DFT results

the second intermediate in the aqueous cleavage of the Si-N bond of Si(NHSiH3)F2-NHSiH3 (a cluster model of silicon nitride) by HF2⁻, 3 further explicit waters, etchant at 1 mol/L, associative path; at this point: adduct by ωB97M-V/SMD//B3LYP-D4 -> Wiberg bond index of the Si–N bond to the leaving group 0.80, IAO atomic charge at the Si centre 1.94 e, partial charge on the leaving nitrogen from intrinsic atomic orbital analysis -1.18 e
gas-phase ligand exchange Ru(EtCp)(dmpd) + Al(CH3)3 → Ru(EtCp)(CH3) + Al(dmpd)(CH3)2, dmpd: 2,4-dimethylpentadienyl by PBE0-D3(BJ)//ωB97X-D3(BJ) (remark: not checked against measurements) -> H(TS) − ΣH(isolated starting reactants) at 298 K for step 1 of 2 on the singlet path 66.0 kJ mol⁻¹
wurtzite aluminum nitride, silicon at the nitrogen position (Si$_{\mathrm{N}}$), charge 0, spin 1/2, about C1 symmetry, nucleus: Al with 3 N at 1.88 to 1.89 Å and 1 Si at 2.25 Å, 2.25 Å from the atom with the most spin by HSE06 (remark: the isotropic part lacks core polarization) -> smallest-magnitude principal component of A(²⁷Al) -13.8 MHz, ²⁷Al principal hyperfine constant A$_{ii}$ (middle in magnitude) -14.8 MHz, principal ²⁷Al hyperfine coupling of largest magnitude -15.5 MHz
HCO–MoSi$_{2}$(110) adsorption system (tetragonal substrate, molybdenum/silicon surface termination) by RPBE//rev-vdW-DF2 (remark: the same calculation in rev-vdW-DF2 missed its lab check) -> ΔE$_{f}$ (vs. CH$_{4}$(g), H$_{2}$O(g), H$_{2}$(g)) 1.45 eV
the gas-phase ion-pair formation e⁻ + AlMe3 → AlMe2⁺ + CH3⁻ + e⁻ by CCSD(T)//ωB97X-D3(BJ) (remark: not checked against measurements) -> minimum energy thermochemically required for the reaction at 0 K 9.66 eV
Si-N bond breaking by acid hydrolysis (H$_{3}$O⁺ in water, Si3N4 cluster model Si(NHSiH$_{3}$)$_{2}$(NH$_{2}$)-NHSiH$_{3}$), 3 further explicit waters, etchant at 1 mol/L, associative path by PBE0-D3(BJ)/SMD//B3LYP-D4 (remark: this method missed its lab check; no saddle was found, so a constrained structure stands in for it) -> relative Gibbs energy of TS1 (Si-O formation, 25 °C, separated reactants taken as zero) 17.4 kJ mol⁻¹
amorphous indium gallium zinc oxide with an atomic ratio of In:Ga:Zn = 1:1:2, O atom (bonded to 1 Ga and 3 Zn; 3.65 Å from the defect) at an O vacancy holding two H (charge +2; as one H on metal and a hydroxyl; the missing O was bonded to 2 In and 2 Zn; nearest metals In at 2.0 Å, Zn at 2.5 Å, In at 2.8 Å, Zn at 3.1 Å and Zn at 3.5 Å) by HSE06 on r²SCAN geometries (remark: such values missed their lab check; a learned potential made the glass) -> NQCC C_Q for ¹⁷O -3.78 MHz
polar orthorhombic (Pca21) HfO$_{2}$ with N on 3.12% of the anion sites and compensating vacancies on 1.56% of the O sites, (111) film at -2% biaxial strain, Hf32O61N2 cell, single domain, axis 1 the long one and 3 along the polarization as counted from fluorite by PBEsol (remark: not checked against measurements) -> C44 88 GPa, C55 94 GPa, C66 129 GPa
HfZrO4 (P21), B on Zr's site, an ordered alloy by r2SCAN -> Bader charge on B for defect charge state q = +3 2.43 e, Bader charge on B for defect charge state q = -1 2.41 e
step c-[CH$_{2}$CH$_{2}$CH$_{2}$CHCHCH](ad) → chd(ad) + H(ad) on the (111) facet of Cu, chd: 1,3-cyclohexadiene by rev-vdW-DF2 (remark: not checked against measurements) -> ΔE$_{rxn}$ (species adsorbed separately) 0.30 eV
[Cu(H$_{2}$PO$_{2}$)(H$_{2}$O)$_{5}$]⁺(aq), octahedral, doublet, ligand bound by 1 O; ligand, in any protonation state: hypophosphite by ωB97M-V/SMD//B3LYP-D4 with no outer waters -> orbital energy of the HOMO -10.500 eV, LUMO level (possibly a diffuse orbital) -0.806 eV, solvation energy ΔE$_{solv}$ in implicit solvent -349.5 kJ mol⁻¹, μ (center-of-mass origin) 11.27 D
c-boron nitride, ruthenium at the boron position (Ru$_{\mathrm{B}}$), charge +1 by HSE06 (remark: from a small supercell, whose images affect the defect strongly) -> Ru self-force constant (same in all directions) 39.6 eV/Å²